Simulation summary

| Crystal | Symmetry | Case | Theory | Remark | Enthalpy of formation [eV/atom] | observed |
|---|---|---|---|---|---|---|
| tetragonal Sn3PbSe2S2 | P4/mmm, #123 | - | PET-OMat-S (machine-learned potential) | - | -0.4 | - |
| monoclinic Zn6SSe5 | Cm, #8 | - | PET-OMAD-S (machine-learned potential) | - | -0.7 | - |
| rhombohedral Ga2TeSe | R3m, #160 | - | PBE | doubtful: it includes the strain energy of another functional's geometry | -0.4 | - |
| tetragonal CuSnO2 (copper tin oxide) | P4mm, #99 | - | LDA | doubtful: it relaxed to a cell whose proportions differ from the given one's by over 8% | -1.0 | - |
| cubic BAs | - | - | SevenNet-l3i5 (machine-learned potential) | - | 0.0 | - |
| alpha-cristobalite GaPO4 | - | - | PBEsol | - | -2.2 | GaPO4 (trigonal, P3121): formation enthalpy = -2.441 eV/atom |
| Sb2Te3 | R-3m | sheet, 1 layer | PBE+D3(BJ) | - | 0.0 | - |
| monoclinic Zn6S2Se3Te | Pm, #6 | - | LAK | doubtful: it includes the strain energy of another functional's geometry | -0.9 | - |
| MnPtSeS3 | - | two-dimensional (2D) nanosheet | LDA | doubtful: it includes the strain energy of another functional's geometry | -0.4 | - |
| tetragonal HfGeZr2O8 | P-42m, #111 | - | vdW-DF-C09 | doubtful: it includes the strain energy of another functional's geometry | -3.3 | - |
| tetragonal NiSe (nickel selenide) | P4/nmm, #129 | two-dimensional (2D) nanosheet, thickness 1 layer | PBE+D3(BJ) | doubtful | 0.0 | - |
| HfTiCo3GeSi3 | Pm | - | PBE | - | -0.5 | - |
| orthorhombic Ni2Pt4Ge3 (nickel platinum germanide) | Amm2, #38 | - | AM05 | doubtful: it includes the strain energy of another functional's geometry | -0.3 | - |
| rhombohedral PdAuAl4 intermetallic | R-3m, #166 | - | PBE | - | -0.5 | - |
| Sr2AuC | Cmcm | - | PBE | doubtful: it includes the strain energy of another functional's geometry | 0.2 | - |
| monoclinic InGaSe2 (indium gallium selenide) | Cm, #8 | - | LDA | doubtful: it includes the strain energy of another functional's geometry | -0.5 | - |
| orthorhombic Ba2Sn5Ge (barium tin germanide) | Amm2, #38 | - | LDA | - | -0.5 | - |
| orthorhombic W2Si3Ge | Amm2, #38 | - | optB86b-vdW | doubtful: it includes the strain energy of another functional's geometry | -0.2 | - |
| Ba2SnPbHf4O12 | Pmm2 | - | AM05 | - | -3.1 | - |
| hexagonal Sr3InN3 (strontium indium nitride) | P63/m, #176 | - | PBEsol | - | -0.6 | - |
| ZrTa5C6 | P-3m1 | - | LDA | - | -0.7 | - |
| orthorhombic NbSn2 intermetallic | Fddd, #70 | - | PBE | doubtful: it includes the strain energy of another functional's geometry | 0.0 | - |
| cubic IrO2 (iridium oxide) | Pa-3, #205 | - | PBEsol | - | -0.8 | IrO2 (tetragonal, P42/mnm): formation enthalpy = -242 kJ/mol, or -0.836 eV/atom |
| CdZnSiS4 | Imma | - | RPBE+D3 | - | -0.6 | - |